{"compound": "(1 0 0)-oriented orthorhombic CeHf₂N₄ surface", "space_group": "No. 62", "method": "r²SCAN+rVV10", "surface formation energy [J m-2]": 1.8}